Compound & Case & Method & Result \\
\hline
second transition state in the aqueous cleavage of the Ge-Ge bond of GeH2-Ge on an edge of a ten-atom cage cut from germanium and capped with H, as on a (100) face (a cluster model of germanium) by HF2⁻ & 3 further explicit waters, etchant at 1 mol/L, direct path with no adduct; at this point: H transfer & B3LYP-D4/C-PCM & distance between the central Ge and the leaving Ge 3.723 Å; magnitude of the imaginary vibrational frequency 1156 cm-1 \\
second intermediate in the aqueous cleavage of the Ge-Ge bond of Ge(GeH3)(OH)2-GeH3 (a cluster model of germanium) by F⁻ & 6 further explicit waters, etchant at 1 mol/L, associative path; at this point: with the bond broken and a new group on the center & B3LYP-D4/C-PCM & distance between the central Ge and the leaving Ge 4.171 Å; length of the new Ge-F bond 1.802 Å; angle between the newly bound group and the leaving group at the reaction center 117 degrees \\